Computed values

SrCaF₄ (Imma, orthorhombic) / PBEsol / formation energy -3.95 eV atom⁻¹
Hf2Zr3O10 (R-3m) / PBE / formation energy -3.42 eV atom⁻¹
MgZnHf₂O₆ (R3, rhombohedral) / PBEsol / formation energy -3.02 eV atom⁻¹
Ba3CrO5 (I4/mcm) / PBE+U / formation energy -2.80 eV atom⁻¹
SnGeTe₄ (P-3m1, trigonal) / MACE-MPA-0 (machine-learned potential) (remark: doubtful: it includes the strain energy of another functional's geometry) / formation energy -0.05 eV atom⁻¹
LiAlSn2O6 (R3) / PBEsol / formation energy -2.11 eV atom⁻¹
MgCd₂Hg₃Te₆ (P3m1, trigonal) / SevenNet-l3i5 (machine-learned potential) / formation energy -0.39 eV atom⁻¹
TiNiAl2 (Pmn21) / PBE (remark: doubtful: it includes the strain energy of another functional's geometry) / formation energy -0.43 eV atom⁻¹